Simulation summary

wurtzite AlN [P63mc], Be on Al's site next to Zn on Al's site, charge +1, spin 3/2, about Cs symmetry, nucleus: N with 1 Be at 1.77 Å, 2 Al at 1.92 Å and 1 Zn at 2.17 Å, 3.11 Å from the atom with the most spin
functional: PBEsol on HSE06 geometries
remark: a lower, rearranged state exists; a state with opposed spins is lower; the ground state is unsure; not a gapped ground state in this method
¹⁴N isotropic hyperfine coupling constant: 4.15 MHz
axial part b of the ¹⁴N hyperfine interaction (A∥ = a_iso + 2b): 6.54 MHz
e²Qq/h (¹⁴N): 4.05 MHz
integrated spin magnetization in the atom's Voronoi volume: 0.492 electrons